Computed values

When C2N2SnTe2 (P-1, no. 2) is calculated with LDA (remark: doubtful: it includes the strain energy of another functional's geometry), the enthalpy of formation is 0.44 eV/atom.
When BaF6Ir (R-3m, no. 166) (+3% [11-20] uniaxial strain, lateral dimensions fixed) is calculated with SevenNet-0 (machine-learned potential), the E_strained − E_unstrained is 2.091 meV atom⁻¹ and the uniaxial stress (tension positive) is 1.285 GPa.
When TiSn3SSe7 (P3m1) is calculated with r2SCAN+D3(BJ)-ATM+SOC, the enthalpy of formation is -0.65 eV/atom.
When P3WY (Cmcm, no. 63) is calculated with SevenNet-l3i5 (machine-learned potential) (remark: doubtful: it relaxed to a cell whose proportions differ from the given one's by over 8%; without LO-TO splitting), the maximum zone-center phonon frequency (no LO-TO splitting) is 578 cm^-1.
We ran LDA on MoS2Se2Sn (C2/m, no. 12) and found that its enthalpy of formation is -0.45 eV/atom.
When Se2Zr (R-3m, no. 166) is calculated with LDA, the atomic volume is 24.4 Å^3/atom.
We ran v2-sregTM on Co4Pd3 (I4/mmm, no. 139) and found that its net magnetic moment μ is 1.15 μB/atom.
We ran r2SCAN on Cu6Rh (R-3m, no. 166) and found that its atomic volume is 11.9 Å^3/atom.